Within HSE06 hybrid DFT, a complex of substitutional tungsten on the hafnium site and an oxygen self-interstitial in monoclinic HfO$_2$ (charge -1, spin 1/2, about C1 symmetry, nucleus: O with 3 Hf at 2.17 to 2.27 Å and 1 W at 2.25 Å, 2.25 Å from the atom with the most spin) is found to have an a$_{iso}$(¹⁷O) of -1.53 MHz, an anisotropic part b of the ¹⁷O hyperfine interaction (A∥ = a$_{iso}$ + 2b) of -2.87 MHz, a ¹⁷O quadrupole coupling constant of -2.18 MHz, a quadrupolar asymmetry parameter η$_Q$ of 0.25, a site spin magnetisation (Voronoi-cell integration) of 0.023 electrons and an integrated p spin density inside the atomic PAW sphere of 0.004 electrons.
substitutional Pt on the Ru site in amorphous Ru$_{37}$Ta$_{37}$N$_{26}$ (mean value over the sites sampled) was studied in r2SCAN meta-GGA (remark: not checked against measurements; a learned potential made the glass; only 2 sites gave a value; sites were chosen for an easy hop of the host's atom), where its activation barrier for a jump into an adjacent vacant Ru site equals 1.09 eV.
Substitutional silver on the zirconium site in monoclinic ZrO$_2$ (space group P2$_1$/c) (charge -2, spin 1/2, about C1 symmetry, nucleus: Zr with 7 O at 1.99 to 2.28 Å, 3.71 Å from the atom with the most spin) was studied in r²SCAN on HSE06 geometries (remark: hardly checked against measurements for such a metal; the isotropic part is numerically unsure by about 3 MHz; the isotropic part lacks core polarization; in a test radical the isotropic part was over 25% off the all-electron value), where its ⁹¹Zr isotropic hyperfine coupling constant equals -9.93 MHz.
Within r²SCAN+rVV10, a free-standing SnO$_2$(110) thin film (rutile, P42/mnm, 4 cation layers) (2 by 1 cell, each surface having taken up 2 HF for every 43 Å²) (remark: not checked against measurements; sensitive to the arrangement of H) is found to have an absolute vacuum-level difference between the two surfaces of 0.00 eV and an ionisation potential shift relative to the clean slab (measured from the bulk valence band maximum, averaged over the two faces) of 0.21 eV.
A beryllium interstitial in cubic nickel silicide (NiSi$_2$) (space group Fm$\bar{3}$m) was studied in PBEsol on r²SCAN geometries (remark: not checked against measurements), where its dissolution energy of Be, referenced to bulk Be equals 2.43 eV.
Within a mean-field microkinetic model on r²SCAN+rVV10//rev-vdW-DF2 (worse than guessing on published processes), AB-type thermal ALD of CoSi$_2$ (A = Co(acac)2, B = SiH$_2$Cl$_2$) on the Co,Si-terminated CoSi$_2$(110) surface (doses: 10 Pa for 2 s then 100 Pa for 10 s, with 5 s purges, acac: acetylacetonate) (remark: this model missed its lab check; the model has no sink for the precursor's carbon, so any that stays limits growth; some by-products' volatility is assumed; the precursor may be bound too weakly, as this method favours another spin; saturation is unsure, as dense layers rebuild the surface; no growth of CoSi2, with solid C favoured; that may be false, as this functional puts deposition too far uphill) is found to have a net number of Co atoms deposited per unit area per cycle at 100 °C of 0.00 atoms/nm², a net number of Si atoms deposited per unit area per cycle at 100 °C of 0.00 atoms/nm², a net number of Co atoms deposited per unit area per cycle at 200 °C of 0.00 atoms/nm², a net number of Si atoms deposited per unit area per cycle at 200 °C of 0.00 atoms/nm², a net number of Co atoms deposited per unit area per cycle at 300 °C of 0.00 atoms/nm² and a net number of Si atoms deposited per unit area per cycle at 300 °C of 0.00 atoms/nm².
Within RPBE//rev-vdW-DF2, SiH$_3$CH$_3$* dissociation to SiH$_2$CH$_3$* + H* on the (112) face of Si-terminated tetragonal WSi$_2$ carrying 4.0 N(CH$_3$)$_2$ per nm² (1.24 nm² of surface per periodic cell) (remark: it binds differently on the clean surface) is found to have a coverage-induced shift of the transition-state energy from its clean-surface value, both relative to the gas phase of 1.22 eV.
the polar Pca2₁ phase of Hf$_{0.5}$Zr$_{0.5}$O$_2$ with 6.25 cat.% Ca and compensating vacancies on 3.12% of O sites (epitaxial constraint: polar phase (001), biaxial strain +2%, orientation of lowest energy for this phase, 1 SQS, Hf$_{15}$Zr$_{15}$Ca$_2$O$_{62}$) was studied in DFT-LDA (remark: not checked against measurements), where its smallest pseudocubic lattice constant equals 4.943 Å, its pseudocubic lattice parameter b$_{pc}$, with a$_{pc}$ ≤ b$_{pc}$ ≤ c$_{pc}$ equals 5.102 Å and its longest cell edge in the pseudocubic setting equals 5.305 Å.
Within r²SCAN ΔSCF, a complex of substitutional lithium on the gallium site and substitutional silicon on the gallium site in wurtzite GaN (space group P6$_3$mc) (charge -1, atom: Li with 4 N at 2.01 to 2.13 Å, part of the defect) (remark: such values missed their lab check, which had only other elements) is found to have a Li 1s core-level binding energy shift relative to substitutional Li on the Ga site in charge state -2 of 0.62 eV, an initial-state term of ΔE$_B$(Li 1s) (reference: Li on the Ga site, defect charge -2) of 0.59 eV and a final-state relaxation contribution to the Li 1s BE shift (reference: Li on the Ga sublattice at charge -2) of 0.03 eV.
Within PBEsol on HSE06 geometries, Si on Hf's site next to a vacancy of O in HfSiO4 (space group I41/amd) (charge -1, spin 1/2, about C1 symmetry, nucleus: O with 2 Si at 1.66 to 1.74 Å and 1 Hf at 2.30 Å, 1.74 Å from the atom with the most spin) is found to have an a$_{iso}$(¹⁷O) of -56.4 MHz, an anisotropic part b of the ¹⁷O hyperfine interaction (A∥ = a$_{iso}$ + 2b) of -6.82 MHz, a ¹⁷O quadrupole coupling constant of -4.74 MHz and a site spin magnetisation (Voronoi-cell integration) of 0.043 electrons.
Within r²SCAN on r²SCAN+rVV10 geometries, an O atom (in C10H24N3O3W; bonded to O and C) of the adsorbed product of the step O-W(NtBu)2(NMe2)* + O3 → O-W(NtBu)2(NMeCH2-OOOH)* (earlier: W(NtBu)2(NMe2)2 binds at O-H and loses NMe2 as HNMe2) on α-cristobalite SiO2(101) with 4.9 single silanols per nm² (coverage 0.61 per nm²) (remark: the product may have lower forms; less sure, as electrons probably drifted into a level that the hole pulls down) is found to have a q$_{Bader}$(O) with the core hole (hole charge included) of -0.29 e and an extra electrons in the adsorbate's Bader volumes with the core hole relative to the ground state (overestimate of charge transfer) of 0.12.
An In atom (bonded to 6 O; 2.88 Å from the defect) at interstitial H (charge -1; as a hydroxyl; nearest metals Zn at 2.5 Å, Zn at 2.6 Å, In at 2.7 Å, In at 2.8 Å and In at 2.9 Å) in amorphous indium-zinc oxide (2:1 In:Zn) was studied in r2SCAN meta-GGA (remark: such values missed their lab check, which had only other elements; a learned potential made the glass; metals trap two of the electrons, and in HSE06 such forms are almost never as stable as charge +1; includes a lasting rearrangement of the glass), where its ¹¹⁵In NMR quadrupolar coupling parameter C_Q equals -189 MHz and its η$_Q$ equals 0.23.